Simulation summary

Cs2CeCl6 [P-3m1]; r2SCAN + SOC; Seebeck coefficient S of the undoped material at 900 K 1100 uV/K
rhombohedral YAgO2 [#166]; r2SCAN meta-GGA; max. polar LO freq. 647 cm^-1
orthorhombic Gd2SnS5 [#55], evaluated at temperature T = 600 K; r2SCAN meta-GGA; κL 1.7 W/m-K; isotopically pure κph 1.7 W/m-K; lattice thermal conductivity at a grain size of 100 nm 1.4 W/m-K; lattice contribution to the thermal diffusivity 0.90 mm²/s; heat capacity at constant volume (Cv) 1.91 MJ/(m³ K); heat-capacity-weighted anharmonic linewidth-to-frequency ratio in percent 4.1
YVO4 [I41/amd]; r2SCAN meta-GGA; optical dielectric constant 3.96; lattice contribution to the permittivity ε_latt 7.20; refractive index 1.99; birefringence 0.189; normal-incidence reflectance below the band gap 0.110; electronic contribution to the polarizability 9.47 Å³ per formula unit [measured: refractive index = 1.98 (zircon type, at 589 nm, synthetic), size of the birefringence = 0.2268 (single crystal, at 589 nm, positive uniaxial)]
CuAu-type CuInS2; r2SCAN meta-GGA; k²_max (thickness-shear mode) 2.7 %; maximum effective transverse piezoelectric coefficient e31,f 0.34 C/m²; energy harvesting figure of merit in the optimum orientation 1.0 GPa
tetragonal ordered PtSe0.25S0.75 [#115], hole transport; HSE06 + SOC; S (900 K, doping 1e+18 cm⁻³) 755 uV/K; S (900 K, doping 1e+19 cm⁻³) 559 uV/K; S (900 K, doping 1e+20 cm⁻³) 367 uV/K; S (900 K, doping 1e+21 cm⁻³) 195 uV/K
Hg2ZnS3 [Cmc21]; r2SCAN + SOC (remark: The undoped crystal's own electrons and holes change the coefficient by 10 μV/K or more up to 10¹⁸ per cm³ at 600 K and up to 10¹⁹ at 900 K, and the second set's often at heavier doping and lower temperature too. Those values, of which some even have their sign reversed, hang on the gap, and on giving electrons and holes the same relaxation time. r2SCAN usually makes a gap too narrow. HSE06 gives these bands a gap of 1.25 eV); intrinsic Seebeck coefficient along the a axis at 600 K -403 uV/K; intrinsic Seebeck coefficient along the a axis at 900 K -265 uV/K; Seebeck tensor component Sbb at 600 K without doping -415 uV/K; Seebeck tensor component Sbb at 900 K without doping -267 uV/K; c-axis Seebeck coefficient αc (undoped, T = 600 K) -450 uV/K; c-axis Seebeck coefficient αc (undoped, T = 900 K) -291 uV/K
triclinic Bi14WO24 [#1]; r2SCAN meta-GGA; Kurtz–Perry effective second-harmonic generation coefficient dKP 1.28 pm/V; maximum SHG coefficient d for parallel pump and harmonic polarizations 2.47 pm/V; Miller's delta 0.018 pm/V
tetragonal LaBiOS2, hole transport; HSE06 + SOC; S (300 K, doping 1e+18 cm⁻³) 525 uV/K; S (300 K, doping 1e+19 cm⁻³) 326 uV/K; S (300 K, doping 1e+20 cm⁻³) 123 uV/K; S (300 K, doping 1e+21 cm⁻³) 23 uV/K
monoclinic CaY2Te4 [#10]; r2SCAN+rVV10; one-dimensional rms displacement of Ca atoms at 298 K 0.109 Å; one-dimensional rms displacement of Y atoms at 298 K 0.102 Å; one-dimensional rms displacement of Te atoms at 298 K 0.102 Å
orthorhombic GaCrSe3 [#36], evaluated at temperature T = 600 K; r2SCAN+rVV10; phononic part of the thermal conductivity for heat flow along the crystallographic a axis 8.6 W/m-K; κ_lat (b axis) 0.72 W/m-K; κL,c 6.1 W/m-K
monoclinic Mg3Ta2O8 [#15]; r2SCAN meta-GGA; one-dimensional rms displacement of Mg atoms at 298 K 0.090 Å; one-dimensional rms displacement of Ta atoms at 298 K 0.071 Å; one-dimensional rms displacement of O atoms at 298 K 0.091 Å